According to r2SCAN meta-GGA, InZr2N MAX phase (+1% uniaxial strain parallel to [0001]) has an average volume per atom of 17.6 Å^3/atom.

According to rev-vdW-DF2, W3VS3Se5 (#156) has a net magnetic moment μ of 0.07 μB per atom.